Computed values

crystal  system  theory  remark  ²H quadrupole coupling constant C_Q [MHz]  electric field gradient asymmetry parameter
In-Ga-O in the amorphous phase (In:Ga at. ratio 1:5)  H atom (neighbours Ga at 1.62 Å (which has 3 O), In at 2.19 Å (5 O); nearest O at 2.57 and 2.75 Å) at an O vacancy holding one H (charge +1; as H on metal; the missing O was bonded to 1 In and 2 Ga; nearest metals Ga at 1.9 Å, Ga at 2.1 Å, In at 2.2 Å, Ga at 3.6 Å and Ga at 3.6 Å)  HSE06 on r2SCAN geometries  such values missed their lab check, which had only other elements; a learned potential made the glass  0.068  0.24
amorphous oxide with a metal composition of In:Ga:Zn = 2:1:3  H atom (neighbours In at 1.88 Å (which has 5 O), In at 2.20 Å (5 O); nearest O at 2.76 and 2.79 Å) at an O vacancy holding one H (charge -1; as H on metal; the missing O was bonded to 2 In, 1 Ga and 1 Zn; nearest metals In at 2.0 Å, In at 2.2 Å, Zn at 2.5 Å, Ga at 3.0 Å and Zn at 3.1 Å)  HSE06 on r2SCAN geometries  such values missed their lab check, which had only other elements; a learned potential made the glass; metals trap two of the electrons, and in HSE06 such forms are almost never as stable as charge +1  0.047  0.07
amorphous InGaZnO4 of low density (5.24 g/cm³)  H atom (neighbours Zn at 1.62 Å (which has 3 O), Zn at 1.77 Å (4 O); nearest O at 2.56 and 2.58 Å) at an O vacancy with one H 2.6 Å away (charge -1; as H on metal; the missing O was bonded to 2 In and 2 Zn; the metals nearest to the vacant site are In at 1.6 Å, In at 2.0 Å, Zn at 2.2 Å, Zn at 2.3 Å and Ga at 3.4 Å)  HSE06 on r2SCAN geometries  such values missed their lab check, which had only other elements; a learned potential made the glass; metals trap two of the electrons, and in HSE06 such forms are almost never as stable as charge +1  0.048  0.68
amorphous oxide with a metal composition of In:Ga:Zn = 3:2:1  H atom (neighbours In at 1.75 Å (which has 4 O), In at 1.88 Å (4 O); nearest O at 2.48 and 2.73 Å; H at 2.13 Å) at an O vacancy holding two H (charge 0; as two H on metals; the missing O was bonded to 3 In and 1 Ga; nearest metals In at 2.1 Å, Ga at 2.2 Å, In at 2.4 Å, In at 2.4 Å and Ga at 3.7 Å)  LAK on r2SCAN geometries  such values missed their lab check, which had only other elements; a learned potential made the glass  0.087  0.12